We ran DFT-PBEsol on CuBa2N2 in I4/mmm (at the lattice parameters of Ca2CuN2) and found that its resistivity times mean free path, ρλ (along c) is 63.46 10⁻¹⁶ Ω m².
We ran SevenNet-0 (machine-learned potential) on AuKS2 in P4/mbm and found that its elastic constant C44 is 3.96 GPa, its highest zone-centre vibration of the computed cell is 308.2 cm⁻¹, its Poisson's ratio (Hill average) is 0.311, its longitudinal speed of sound in a polycrystal is 2.337 km/s, its transverse speed of sound in a polycrystal is 1.224 km/s and its elastic Debye temperature is 137.8 K.
We ran DFT-PBEsol on GaZr3Hf2 in P4/mmm and found that its elastic constant C33 is 138.1 GPa, its elastic constant C44 is 65.84 GPa, its Drude plasma energy (mean over directions) is 4.446 eV, its Drude plasma energy (in the basal plane) is 4.823 eV, its Drude plasma energy (along c) is 3.573 eV and its resistivity times mean free path, ρλ (mean over directions) is 10.38 10⁻¹⁶ Ω m².
We ran DFT-HSE06 on Ag3As11 in Cm ((001) plane strained biaxially by +1%) and found that its lowest optical phonon at the zone centre (negative if imaginary) is 37.69 cm⁻¹.
When MgCdSi2Sb4 in I-4 is calculated with DFT-PBEsol, the formation energy is 0.03 eV per atom.
When In2Tl3Cl2Br3 in Cm is calculated with DFT-HSE06, the calculated smallest direct gap is 2.545 eV.
We ran PET-OMAD-S (machine-learned potential) on Pb5SrTe6 in C2/m (pressure: 1.5 GPa) (remark: without LO-TO splitting) and found that its highest zone-center phonon frequency is 132 cm⁻¹.
When Zn4Cd2S5Se in R3m is calculated with DFT-HSE06, the calculated smallest direct gap is 2.338 eV.